{"formula": "monoclinic MgAgScTe3", "sg": "Cm, #8", "xc": "DFT (r2SCAN)", "average volume per atom [Å³/atom]": 34.0}
{"formula": "orthorhombic CsSrI3", "sg": "Cmcm, #63", "xc": "PET-OMat-S (machine-learned potential)", "remark": "without LO-TO splitting", "highest optical phonon frequency at Γ [1/cm]": 122}
{"formula": "cubic Ru3Ga", "sg": "Fm-3m, #225", "case": "lattice fixed to that of Fe3Ga", "xc": "hybrid DFT (HSE06)", "remark": "without LO-TO splitting", "highest optical phonon frequency at Γ [1/cm]": 255}
{"formula": "PbSn", "sg": "R-3m", "case": "-3% uniaxial strain along [1-100]", "xc": "SOGGA", "density of electronic states g(E) within roughly 0.2 eV on either side of the Fermi level [states/eV per atom]": 0.192}
{"formula": "tetragonal Cd3Pt4Li", "sg": "I4/mmm, #139", "case": "lattice fixed to that of Cd3Pt4In", "xc": "DFT (r2SCAN)", "remark": "without LO-TO splitting", "highest optical phonon frequency at Γ [1/cm]": 315}
{"formula": "rhombohedral Sr2AuO2Br", "sg": "R-3m, #166", "xc": "DFT (PBEsol)", "incompressibility [GPa]": 52}
{"formula": "tetragonal AgZr6Al", "sg": "P4/mmm, #123", "xc": "EAM (force field)", "shear modulus (VRH average) [GPa]": 25.85, "E_Hill [GPa]": 70.89, "C11 [GPa]": 107.1, "C12 [GPa]": 83.67, "C13 [GPa]": 84.06, "C33 [GPa]": 106.3}
{"formula": "orthorhombic La2Al3Ga", "sg": "Pmm2, #25", "xc": "DFT (r2SCAN)", "Drude ħω_p (rms average over x, y and z) [eV]": 3.650, "orientationally averaged ρλ figure of merit [10⁻¹⁶ Ω m²]": 18.96}
{"formula": "CdMg2S2Se", "sg": "Cmc21", "xc": "DFT (PBEsol)", "average volume per atom [Å³/atom]": 24.3}
{"formula": "HfCo2Cu", "sg": "P4/mmm", "xc": "PBEsol+DMFT", "largest persistent d-electron local moment in the paramagnet [Bohr magnetons]": 0.335, "highest instantaneous on-site magnetic moment of the d electrons [Bohr magnetons]": 1.415, "mass enhancement factor": 1.613}
{"formula": "cubic BeCuP", "sg": "F-43m, #216", "xc": "MACE-MPA-0+D3(BJ) (machine-learned potential)", "shear modulus (VRH average) [GPa]": 24.25, "E_Hill [GPa]": 68.60, "C11 [GPa]": 171.0, "C12 [GPa]": 115.0, "C44 [GPa]": 22.04, "Poisson's ratio (Voigt–Reuss–Hill average)": 0.414}
{"formula": "rhombohedral Cu3VS3Te", "sg": "R3m, #160", "xc": "MS-B86bl", "heat of formation [eV per atom]": -0.45}